Relaxed structures from a DFT study of an extra N atom in amorphous TiN

They can include metastable forms, forms that only their symmetry keeps from distorting, and reference structures, such as a clean host or a free molecule. Many lattices were held, and may come from another functional. Learned potentials proposed many of the starting structures, and made any amorphous part.

A cell of the glass with one added N atom (61 N and 60 Ti atoms), relaxed in r2SCAN:
121
Lattice="11.0382 0.2259 -0.02 0.2262 10.638 0.0944 -0.0245 0.095 10.9159" pbc="T T T"
Ti 5.393 9.945 0.2
Ti 9.199 7.779 0.329
N 7.243 8.919 0.272
N 3.593 0.706 0.414
Ti 6.402 4.529 0.406
N 2.246 4.034 0.525
N 10.177 5.885 0.546
Ti 3.127 7.793 0.672
N 1.584 8.914 0.698
N 9.709 9.71 0.678
Ti 1.784 0.16 0.914
Ti 10.066 1.042 0.871
Ti 1.298 5.709 0.892
N 5.204 2.977 0.983
Ti 6.395 7.283 1.147
N 10.664 3.043 1.229
N 7.893 3.911 1.59
Ti 3.835 4.47 1.604
N 4.778 8.406 1.588
Ti 11.155 9.044 1.94
N 2.938 6.306 1.97
Ti 7.9 10.098 2.007
N 5.627 5.472 2.126
Ti 4.144 1.616 2.181
Ti 6.716 2.35 2.227
N 8.112 7 2.174
Ti 1.315 3.24 2.324
N 5.908 0.424 2.397
N 8.534 1.341 2.39
Ti 10.012 6.292 2.542
N 0.641 10.66 2.508
Ti 9.413 3.122 2.664
N 0.767 5.067 2.763
N 3.243 3.343 3.074
Ti 7.425 5.401 3.128
Ti 4.447 6.79 3.111
Ti 4.821 9.6 3.171
N 10.969 7.834 3.475
Ti 9.924 0.458 3.626
Ti 1.68 6.674 3.688
N 2.919 8.41 3.73
N 3.354 0.56 3.76
N 8.703 9.658 3.762
N 9.269 4.785 3.873
N 0.502 2.371 4.019
Ti 7.368 8.148 4.128
N 6.811 3 4.218
Ti 4.975 3.717 4.184
Ti 2.023 10.059 4.307
Ti 7.291 0.879 4.361
Ti 2.568 2.382 4.641
Ti 0.149 4.323 4.599
N 6.741 6.296 4.713
N 3.821 6.073 4.886
N 5.521 9.012 4.911
Ti 10.143 8.719 5.082
N 8.958 1.537 5.2
N 1.002 5.942 5.319
N 11.189 10.478 5.252
Ti 8.469 3.546 5.424
N 4.416 2.41 5.536
Ti 3.759 8.151 5.528
Ti 4.314 0.351 5.682
Ti 10.79 1.975 5.715
N 8.38 8.363 6.004
N 2.738 9.801 6.077
N 6.337 0.557 6.242
N 2.104 3.544 6.18
Ti 5.354 5.623 6.164
Ti 6.226 2.658 6.436
N 10.273 4.054 6.362
Ti 2.595 5.638 6.531
Ti 7.758 6.477 6.523
Ti 6.546 8.981 6.636
N 7.116 4.516 6.797
Ti 10.813 6.2 6.787
N 11.093 8.209 6.918
Ti 8.252 0.495 7.063
Ti 0.647 9.907 7.128
N 3.082 7.494 7.317
Ti 3.668 2.903 7.42
N 0.622 1.357 7.48
N 6.116 7.085 7.482
N 3.654 0.749 7.699
N 8.378 2.323 7.657
Ti 0.802 3.441 7.681
N 4.08 5.017 7.817
Ti 3.486 9.387 7.945
Ti 8.859 4.268 8.043
N 9.153 6.283 8.012
N 1.129 5.465 8.123
Ti 9.399 8.42 8.097
Ti 5.572 0.313 8.257
N 5.46 2.682 8.348
N 7.517 9.589 8.331
Ti 1.387 7.505 8.534
N 9.97 10.384 8.453
Ti 5.969 4.768 8.66
Ti 1.933 0.949 8.832
Ti 4.346 6.897 8.816
N 1.8 9.524 8.843
Ti 10.068 1.666 8.931
N 2.46 2.849 9.107
Ti 7.238 2.323 9.303
N 10.442 3.739 9.281
Ti 2.592 4.848 9.396
Ti 6.67 8.05 9.37
N 4.88 9.068 9.424
Ti 10.538 5.91 9.542
N 7.613 4.26 9.695
N 10.684 7.893 9.695
Ti 11.215 9.774 10.019
N 6.081 0.875 10.137
N 2.738 6.734 10.101
Ti 8.226 10.41 10.054
Ti 4.532 2.272 10.24
N 5.962 6.372 10.254
N 0.538 0.923 10.383
N 8.7 1.794 10.495
Ti 0.873 2.955 10.551
Ti 9.118 3.79 10.888

A cell of the glass after its guest was taken out (60 N and 60 Ti atoms), relaxed in r2SCAN:
120
Lattice="11.0382 0.2259 -0.02 0.2262 10.638 0.0944 -0.0245 0.095 10.9159" pbc="T T T"
N 7.255 8.884 0.212
Ti 9.213 7.778 0.315
Ti 5.411 9.956 0.258
N 3.602 0.683 0.436
Ti 6.391 4.519 0.404
N 2.239 4.044 0.531
N 10.205 5.89 0.55
Ti 3.164 7.812 0.707
N 1.576 8.892 0.726
N 9.703 9.717 0.658
Ti 1.788 0.151 0.904
Ti 10.063 1.045 0.856
Ti 1.32 5.736 0.892
N 5.2 2.964 1.004
Ti 6.405 7.29 1.114
N 10.656 3.047 1.232
N 7.886 3.894 1.585
Ti 3.834 4.48 1.598
N 4.829 8.421 1.659
N 2.972 6.323 1.989
Ti 11.129 9.06 1.962
Ti 7.963 10.101 1.99
N 5.635 5.489 2.093
N 8.132 6.978 2.15
Ti 4.146 1.593 2.218
Ti 6.717 2.328 2.238
Ti 1.315 3.253 2.324
N 0.441 0.037 2.404
N 5.935 0.405 2.397
N 8.545 1.333 2.386
Ti 10.047 6.292 2.531
Ti 9.408 3.123 2.669
N 0.798 5.078 2.773
N 3.243 3.34 3.066
Ti 7.427 5.371 3.096
Ti 4.512 6.799 3.173
Ti 5.017 9.578 3.304
N 11.048 7.831 3.479
Ti 9.974 0.508 3.624
Ti 1.747 6.654 3.723
N 8.881 9.609 3.666
N 3.371 0.562 3.812
N 3.017 8.388 3.804
N 9.282 4.794 3.853
N 0.481 2.377 4.02
Ti 7.56 8.062 4.049
N 6.813 2.971 4.21
Ti 4.981 3.695 4.155
Ti 7.265 0.738 4.329
Ti 2.088 10.026 4.319
Ti 2.548 2.424 4.646
Ti 0.135 4.33 4.602
N 6.792 6.281 4.692
N 3.786 6.031 4.892
Ti 10.203 8.755 5.057
N 8.935 1.527 5.199
N 0.977 5.953 5.333
N 11.213 10.507 5.255
Ti 8.434 3.552 5.44
N 4.398 2.502 5.569
Ti 3.775 8.148 5.617
Ti 10.77 1.987 5.721
Ti 4.205 0.432 5.755
N 8.458 8.246 5.928
N 2.703 9.794 6.119
N 6.261 0.553 6.233
N 2.067 3.555 6.19
Ti 5.333 5.653 6.155
Ti 6.22 2.615 6.438
N 10.243 4.068 6.365
Ti 6.505 9.111 6.408
Ti 2.561 5.631 6.541
Ti 7.689 6.517 6.549
N 7.048 4.532 6.826
Ti 10.786 6.212 6.796
N 11.106 8.217 6.921
Ti 8.245 0.507 7.041
Ti 0.66 9.913 7.126
N 5.982 7.239 7.324
N 3.061 7.494 7.364
N 0.604 1.368 7.484
Ti 3.644 2.923 7.457
N 8.353 2.341 7.64
N 3.624 0.746 7.735
Ti 0.77 3.453 7.691
N 4.069 5.011 7.808
Ti 8.82 4.282 8.047
N 9.114 6.298 8.012
Ti 3.478 9.387 7.991
N 1.107 5.474 8.134
Ti 9.38 8.434 8.057
N 7.505 9.589 8.227
Ti 5.568 0.282 8.268
N 5.44 2.645 8.35
N 9.955 10.391 8.445
Ti 1.367 7.511 8.552
Ti 5.925 4.661 8.674
Ti 1.907 0.958 8.842
Ti 4.332 6.848 8.843
Ti 10.052 1.669 8.918
N 1.786 9.528 8.865
N 2.434 2.855 9.122
Ti 7.232 2.305 9.3
N 10.418 3.742 9.281
Ti 6.621 8.094 9.263
Ti 2.575 4.854 9.413
N 4.869 9.081 9.447
Ti 10.527 5.902 9.545
N 7.592 4.25 9.702
N 10.658 7.893 9.688
Ti 11.19 9.768 10.024
Ti 8.224 10.395 10.015
N 6.092 0.86 10.147
N 2.73 6.737 10.142
N 5.967 6.385 10.186
Ti 4.532 2.258 10.261
N 0.527 0.928 10.385
N 8.696 1.784 10.489
Ti 0.859 2.969 10.558
Ti 9.097 3.767 10.882

A cell of the glass with one added N atom (61 N and 60 Ti atoms), relaxed in r2SCAN:
121
Lattice="10.8722 -0.0837 -0.251 -0.084 10.8625 -0.0064 -0.2548 -0.0073 11.0238" pbc="T T T"
N 6.946 6.152 -0.11
N 0.864 8.449 0.133
Ti 5.518 4.793 0.308
Ti 7.341 10.54 0.411
N -0.012 0.635 0.486
N 5.672 0.496 0.638
Ti 10.322 9.437 0.638
Ti 4.208 1.856 0.742
Ti 10.183 2.526 0.656
N 3.576 3.84 0.687
N 9.354 4.439 0.661
N 8.367 1.601 0.941
N 1.485 5.816 0.914
Ti 2.68 9.148 1.057
Ti 5.338 7.705 1.169
N 9.355 7.663 1.247
N 5.951 3.038 1.322
N 2.709 0.37 1.373
Ti 1.816 3.947 1.439
Ti 8.08 6.163 1.621
Ti 7.815 3.417 1.869
Ti 0.285 6.936 1.938
N 4.835 5.905 1.962
Ti 0.927 0.621 2.323
N 6.886 7.679 2.449
N 1.803 7.996 2.45
N 4.277 9.113 2.414
Ti 2.953 6.321 2.525
N 10.142 10.112 2.514
Ti 6.108 1.237 2.59
Ti 4.521 3.913 2.615
N 0.47 2.607 2.67
N 7.355 10.404 2.667
Ti 8.96 0.839 2.753
Ti 8.558 8.759 2.804
Ti 3.685 0.093 3.134
N 4.111 2.03 3.092
Ti 10.066 3.928 3.336
N 2.652 4.459 3.281
N 8.04 5.085 3.28
N 7.6 2.224 3.523
Ti 5.906 9.181 3.487
N -0.099 5.853 3.644
Ti 6.136 6.172 3.631
Ti 2.256 2.59 3.897
N 1.784 10.678 3.98
Ti 2.491 8.646 4.171
N 5.514 0.259 4.423
N 5.477 4.345 4.353
N 3.184 6.795 4.527
N 8.885 8.195 4.597
Ti -0.07 9.95 4.627
Ti 7.402 3.849 4.743
Ti 9.131 6.241 4.743
N 9.381 0.459 4.881
Ti 7.386 0.836 5.044
N 6.01 7.772 4.992
N 0.836 8.227 4.991
Ti 3.623 4.875 5.123
Ti 1.138 6.273 5.079
Ti 4.896 2.371 5.215
N 9.587 3.495 5.16
N 1.429 2.034 5.569
Ti 10.458 1.922 5.793
Ti 2.311 0.188 5.927
Ti 4.348 7.591 5.927
N 3.456 9.334 6.007
N 6.907 2.401 6.171
N 7.958 5.373 6.159
N 1.991 4.862 6.29
N 10.56 6.282 6.288
Ti 7.416 8.294 6.339
Ti 5.028 10.552 6.443
N 0.431 10.424 6.598
N 3.946 1.295 6.662
N 7.152 10.349 6.726
N 4.355 4.022 6.795
Ti 0.201 8.314 6.839
Ti 9.256 10.394 6.781
Ti 2.529 2.919 6.917
Ti 8.454 3.667 7.171
N 9.29 8.421 7.334
N 9.419 1.504 7.626
Ti 0.528 4.919 7.576
Ti 8.975 6.381 7.604
Ti 7.436 1.34 7.83
N 4.068 7.258 7.802
Ti 3.295 5.492 7.899
N 6.874 7.652 8.182
Ti 3.178 8.959 8.185
Ti 5.279 3.626 8.425
N 9.718 4.41 8.479
N 1.229 8.404 8.529
N 4.861 10.225 8.474
Ti 1.058 10.622 8.453
Ti 3.656 1.013 8.629
N 1.809 1.872 8.672
Ti 6.811 9.635 8.732
N 7.202 3.278 8.84
Ti -0.038 2.64 8.889
N 1.622 5.46 9.156
Ti 10.275 8.333 9.215
N 4.602 5.142 9.418
Ti 5.33 7.112 9.401
Ti 9.479 0.385 9.603
N 7.327 0.569 9.609
N 9.308 6.608 9.61
N 4.608 2.338 9.759
Ti 2.596 3.554 9.838
N 2.596 10.443 9.768
Ti 8.081 4.783 9.985
N 8.767 9.473 10.111
Ti 1.841 7.169 10.254
Ti -0.055 5.045 10.371
Ti 4.5 9.95 10.408
Ti 6.566 2.156 10.545
Ti 7.927 7.701 10.499
N 3.568 7.998 10.61
N 6.12 8.786 10.646
Ti 1.491 1.075 10.701
N 0.713 3.173 10.746
